DFT results

intermetallic Pt2NiZn (space group I4/mmm, no. 139), no spin by HISS -> DOS near EF (about ±0.4 eV) 0.785 states/eV per atom
FeCu3C6N6 (space group P-31m, no. 162), on the lattice of FeAg3C6N6 by WC -> DOS near EF (about ±0.4 eV) 0.469 states/eV per atom, spin polarisation of the electronic states near the Fermi level -46.18 %, maximum site-projected spin moment 0.677 Bohr magnetons
YZr4O10 (yttrium zirconium oxide) (space group I4/m, no. 87), +1.5% shear strain between [110] and [001] by DFT-PBEsol -> DOS near EF (about ±0.4 eV) 0.511 states/eV per atom, total energy per atom referenced to zero strain 0.507 meV/atom, shear stress 0.968 GPa
intermetallic CoAu6Al (space group P4/mmm, no. 123) by TM (remark: not the ground state; doubtful) -> DOS near EF (about ±0.4 eV) 0.419 states/eV per atom
intermetallic Fe7Co9 (space group I4/mmm, no. 139) by DFT-r2SCAN -> DOS near EF (about ±0.4 eV) 1.075 states/eV per atom, spin polarisation of the electronic states near the Fermi level 15.98 %, maximum site-projected spin moment 2.842 Bohr magnetons
TiVS2 (titanium vanadium sulfide) (space group P-31m, no. 162) by DFT-PBEsol -> DOS near EF (about ±0.4 eV) 0.694 states/eV per atom
CrWN2 (chromium tungsten nitride) (space group R3m, no. 160), spins parallel by DFT (LDA) -> DOS near EF (about ±0.4 eV) 0.713 states/eV per atom, maximum site-projected spin moment 0.015 Bohr magnetons
Cs2PbCrCl6 (cesium lead chromium chloride) (space group Fm-3m, no. 225), spins ferromagnetic by DFT (LDA) -> DOS near EF (about ±0.4 eV) 0.199 states/eV per atom, spin polarisation of the electronic states near the Fermi level 100 %, maximum site-projected spin moment 3.632 Bohr magnetons
intermetallic Cr2FePt9 (space group P4/mmm, no. 123) by DFT (LDA) -> DOS near EF (about ±0.4 eV) 1.189 states/eV per atom, spin polarisation of the electronic states near the Fermi level 25.09 %, maximum site-projected spin moment 3.244 Bohr magnetons
intermetallic Mn2RuGa (space group P4/mmm, no. 123), at 8 GPa by TM -> DOS near EF (about ±0.4 eV) 0.631 states/eV per atom, maximum site-projected spin moment 3.058 Bohr magnetons
intermetallic La2Ag3Al (space group Fmmm, no. 69), +4.5% shear strain between [001] and [010] by vdW-DF-cx -> DOS near EF (about ±0.4 eV) 0.819 states/eV per atom
intermetallic Ti3RuCoCu (space group I4/mmm, no. 139), -0.75% biaxial strain in the (001) plane by DFT-r2SCAN -> DOS near EF (about ±0.4 eV) 0.760 states/eV per atom, spin polarisation of the electronic states near the Fermi level 19.75 %, maximum site-projected spin moment 1.388 Bohr magnetons, total energy per atom referenced to zero strain 1.185 meV/atom, average in-plane stress (tensile positive) -1.642 GPa
intermetallic Nb10Ga7 (space group P-31m, no. 162) by DFT-r2SCAN -> DOS near EF (about ±0.4 eV) 0.475 states/eV per atom, polycrystalline shear modulus in the Voigt-Reuss-Hill approximation 95.27 GPa, VRH-averaged elastic modulus E 240.9 GPa, c11 317.6 GPa, c12 112.8 GPa, c13 91.14 GPa
NbPdSi (niobium palladium silicide) (space group Pnma, no. 62), +2% uniaxial strain along [100], other dimensions held by optB86b-vdW -> DOS near EF (about ±0.4 eV) 0.568 states/eV per atom
intermetallic HfScRu (space group Pmmm, no. 47), +1.5% uniaxial strain along [010] by DFT-r2SCAN -> DOS near EF (about ±0.4 eV) 0.758 states/eV per atom, total energy per atom referenced to zero strain 1.743 meV/atom, uniaxial stress σ (positive in tension) 2.133 GPa
Ge6Si5C3 (space group Cm, no. 8), +1% uniaxial strain along [001] by GFN1-xTB (tight binding) -> DOS near EF (about ±0.4 eV) 0.092 states/eV per atom
intermetallic ZrPt2In (space group Pm-3m, no. 221) by DFT-r2SCAN -> DOS near EF (about ±0.4 eV) 0.404 states/eV per atom
intermetallic Cu4Cd3SnBi4 (space group P-43m, no. 215) by DFT-HSE06 -> DOS near EF (about ±0.4 eV) 0.278 states/eV per atom
intermetallic Zr8Ru3Zn (space group P4/mmm, no. 123) by optB86b-vdW -> DOS near EF (about ±0.4 eV) 0.851 states/eV per atom
intermetallic CrPt9Ag2 (space group P4/mmm, no. 123), no spin by DFT-r2SCAN -> DOS near EF (about ±0.4 eV) 1.118 states/eV per atom, E − E(FM start) 1126 meV per Cr atom
Sn6Ge5C (space group P3m1, no. 156) by DFT-HSE06 -> DOS near EF (about ±0.4 eV) 0.178 states/eV per atom
Ag8In3 (space group C2/m), +3.6% shear strain between [100] and [010] by BEEF-vdW -> DOS near EF (about ±0.4 eV) 0.281 states/eV per atom
VAl2Fe (space group I-4m2) by DFT-r2SCAN (remark: doubtful) -> DOS near EF (about ±0.4 eV) 0.562 states/eV per atom, spin polarisation of the electronic states near the Fermi level -4.74 %, maximum site-projected spin moment 2.160 Bohr magnetons
Y5Ti3Sb8 (space group R-3m) by DFT-PBEsol -> DOS near EF (about ±0.4 eV) 0.633 states/eV per atom